## O4PdS (C2/c)
r²SCAN results
average on-site force constant of Pd: 325 N/m
average on-site force constant of S: 1115 N/m
average on-site force constant of O: 364 N/m